Calculated properties

crystal	space group	system	functional	remark	principal ¹⁷O hyperfine value (smallest in size) [MHz]	principal ¹⁷O hyperfine value (middle in size) [MHz]	principal ¹⁷O hyperfine value (largest in size) [MHz]	core-polarization part of the isotropic ¹⁷O hyperfine coupling [MHz]
corundum (aluminum oxide)	-	pair made of substitutional hafnium on the aluminum site and substitutional zinc on the aluminum site (HfAl–ZnAl), charge +1, spin 1/2, about C1 symmetry, nucleus: O with 3 Al at 1.84 to 1.94 Å and 1 Zn at 1.91 Å, 3.08 Å from the atom with the most spin	DFT-HSE06	HSE06, which gave the structure, may spread the hole too far	5.84	5.89	-24.7	8.29
monoclinic HfO2	P21/c	C on O's site next to Nb on Hf's site, charge -2, spin 1/2, on the O site with 4 Hf at a mean 2.20 Å, about C1 symmetry, nucleus: O with 3 Hf at 2.12 to 2.14 Å and 1 Nb at 2.36 Å, 2.36 Å from the atom with the most spin	DFT-HSE06	-	-4.04	-5.32	-11.0	0.75